{"compound": "ordered Sr0.5Ca1.5Zn", "space_group": "#99", "system": "Cu_Zn (next to 4 Ca and 4 Sr), 1 of 8 replaced", "method": "DFT (r2SCAN)", "unit-cell edge length a [Å]": 3.746, "lattice parameter c [Å]": 13.50, "average nearest-neighbor distance at the 8-coordinate dopant site [Å]": 3.184, "relative variation of the volume per atom [%]": -0.802}
{"compound": "ordered Cs0.5K1.5ScInO4", "space_group": "#12", "method": "hybrid DFT (HSE06)", "ΔE_mix vs. P2/m K2ScInO4 and P2/m Cs2ScInO4 [meV/atom]": 20.00}
{"compound": "Y3Sb", "space_group": "#1", "system": "Y_i^0, periodic cell with 32 atoms", "method": "hybrid DFT (HSE06)", "density of electronic states g(E) within roughly 0.4 eV on either side of the Fermi level [states/eV per atom]": 0.791}
{"compound": "ordered ZnSe0.25Te0.5S0.25", "space_group": "#8", "method": "DFT-PBEsol", "volume [Å³ per atom]": 24}
{"compound": "PuOF", "space_group": "#129", "method": "r2SCAN+SOC", "maximum local spin moment [μ_B]": 4.815, "largest orbital moment magnitude on any atom [μ_B]": 1.272}
{"compound": "Sb2Se3 (0 1 0) surface", "space_group": "#11", "system": "film 6.0 angstroms in thickness", "method": "DFT-PBEsol", "electron affinity [eV]": 4.7, "observed": "Sb2Se3 (Pnma): electron affinity 4.15 eV"}
{"compound": "Mg4PtCu (1 0 0) surface", "space_group": "#97", "system": "film 12.8 angstroms in thickness", "method": "optB88-vdW", "remark": "doubtful", "density of electronic states g(E) within roughly 0.2 eV on either side of the Fermi level [states/eV per atom]": 0.325}
{"compound": "MgPtPd4", "space_group": "Cmmm", "system": "(010) surface, 5.8 Å film", "method": "MACE-MPA-0 (machine-learned potential)", "γ_surf [J/m^2]": 1.6}
{"compound": "KGdS2 (11-20) surface", "space_group": "#166", "system": "film 4.0 angstroms in thickness", "method": "DFT (r2SCAN)", "ionisation energy [eV]": 5.3}
{"compound": "In8AlGaP4Sb6", "space_group": "C2", "method": "r2SCAN+D3(BJ)", "remark": "doubtful: it includes the strain energy of another functional's geometry", "ΔE_mix vs. Imm2 In4AlP2Sb3 and Imm2 In4GaP2Sb3 [meV/atom]": 0.256}
{"compound": "Fe2AlSi (1 1 0) surface", "space_group": "#123", "system": "film 7.9 angstroms in thickness", "method": "DFT (r2SCAN)", "γ_surf [J/m^2]": 1.9}
{"compound": "SrPb2F6 (0 0 1) surface", "space_group": "#71", "system": "film 12.4 angstroms in thickness", "method": "hybrid DFT (HSE06)", "calculated band-gap energy [eV]": 5.5}
{"compound": "inverse Heusler Mn2CoGe", "space_group": "F-43m", "system": "Ni substituting for Ge, 1 in 8", "method": "DFT (r2SCAN)", "remark": "doubtful", "energy of substitution [eV]": -0.1}
{"compound": "marcasite-type NiSe2 (1 0 0) surface", "space_group": "#58", "system": "film 12.1 angstroms in thickness", "method": "MS-PBEl", "remark": "doubtful: it includes the strain energy of another functional's geometry", "γ_surf [J/m^2]": 0.6}
{"compound": "La2Cr2CSi2", "space_group": "#139", "method": "r2SCAN+SOC", "density of electronic states g(E) within roughly 0.4 eV on either side of the Fermi level [states/eV per atom]": 0.743}
{"compound": "In7As5Sb2", "space_group": "#8", "method": "DFT (r2SCAN)", "unit-cell edge length a [Å]": 7.642, "cell length b [Å]": 4.412, "lattice parameter c [Å]": 25.36}